First-principles data

Within GGA-PBE, Sm6Co2Ga [Immm] is found to have a unit cell dimension a of 9.439 Å, a cell length b of 9.804 Å and a length of lattice vector c of 10.04 Å.

Pb2ZrSnO6 [Fm-3m] was studied in GGA-PBEsol (remark: without LO-TO splitting), where its top zone-centre optical mode equals 814 cm⁻¹.

Within GGA-PBEsol, CsRbFe4As4 [C2/m] (no spin) is found to have a volume per atom of 20.5 Å³/atom.

C2 Cu3 Pr1 [P6/mmm, No. 191] was studied in LAK, where its net spin moment equals 0.37 μ_B/atom.

Within HSE06@PBE, a sheet of Hf2PtS5Se (+2% uniaxial strain in its plane, at right angles to a shortest lattice vector, other dimensions held) (remark: doubtful) is found to have a CBM depth below vacuum of 4.63 eV.

Within PBE0@PBE, Bi3 Ge1 Sb1 Te7 [P3m1, No. 156] (remark: doubtful: the step to a band edge, which was taken from another method's bands, may not hold here) is found to have a computed band gap of 1.01 eV.

Ga1 Li3 [Fm-3m, No. 225] (on the lattice of Li3Ag) was studied in LDA, where its near-Fermi-level density of states (DOS, window half-width ≈ 0.2 eV) equals 0.385 states/eV per atom, its average Fermi velocity equals 8.214 10⁵ m/s, its GH equals 18.50 GPa, its Young's modulus E in the Hill approximation equals 45.42 GPa, its C11 equals 37.55 GPa and its C12 equals 22.92 GPa.

Within WC, C1 Hf1 N1 Ta1 [R3m, No. 160] is found to have a computed band gap of 0.00 eV.

Eu1 O6 Sr1 Ti2 [Fm-3m, No. 225] (at 12 GPa) was studied in PET-OMat-S (machine-learned potential), where its volume per atom equals 11.5 Å³/atom.

Within LDA (VWN), EuZnTe2 [R-3m] is found to have an average Fermi velocity of 1.331 10⁵ m/s and a largest atomic spin magnetic moment of 6.769 μ_B.

PbTaCSn [Pmm2] was studied in optB88-vdW (remark: doubtful: it includes the strain energy of another functional's geometry), where its enthalpy of formation equals 0.55 eV/atom.

Within r2SCAN+rVV10, Al1 Ni4 Si1 [P-6m2, No. 187] is found to have a near-Fermi-level density of states (DOS, window half-width ≈ 0.2 eV) of 0.532 states/eV per atom.

Within GGA-PBE, Ba2SrTi3O9 [Amm2] (-1% biaxial strain in the (001) plane) is found to have a conduction-band effective mass of 0.61 mₑ.

Within GGA-PBE, Ce1 Co2 La1 Si2 [P4mm, No. 99] (+0.5% biaxial strain in the (001) plane) (remark: doubtful) is found to have a near-Fermi-level density of states (DOS, window half-width ≈ 0.2 eV) of 1.355 states/eV per atom and a near-EF spin polarization of 74.52 %.

ordered W0.5Mo1.5N [Imm2, No. 44] (+3% biaxial strain in the (001) plane) was studied in GGA-PBE, where its near-Fermi-level density of states (DOS, window half-width ≈ 0.2 eV) equals 0.674 states/eV per atom, its total energy per atom referenced to zero strain equals 22.86 meV per atom and its mean in-plane stress σ∥ (positive = tensile) equals 9.361 GPa.

Nb2 S1 Si1 [Imm2, No. 44] (on the lattice of Nb2GeS) was studied in PW91 (remark: doubtful), where its near-Fermi-level density of states (DOS, window half-width ≈ 0.2 eV) equals 0.193 states/eV per atom.